Computed values

amorphous InGaZnO₄ cooled from the melt at 3 K/ps, In atom (neighbours O at 2.01, 2.03, 2.05 and 2.14 Å; nearest metal Zn at 2.86 Å; 2.47 Å from the defect) at an O vacancy (charge +2; the missing O was bonded to 1 In, 1 Ga and 2 Zn; nearest metals Zn at 2.1 Å, Zn at 2.3 Å, In at 2.5 Å, Zn at 3.0 Å and Ga at 3.1 Å)
functional: HSE06 ΔSCF on r2SCAN geometries
remark: not checked against measurements; a learned potential made the glass; includes a lasting rearrangement of the glass; without the cell's charged background, about 0.2 eV higher per unit of positive charge
In 3d core-level shift (CLS) from the mean In binding energy in the pristine film: 0.39 eV